First-principles data

At the PET-OMAD-S (machine-learned potential) level, Ba$_2$MgCd$_3$Ge$_4$ (#21) (-0.5% biaxial strain parallel to (001)) shows a lowest q = 0 optical phonon frequency ν$_{opt}$ (minus sign if imaginary) of 32.62 cm^-1.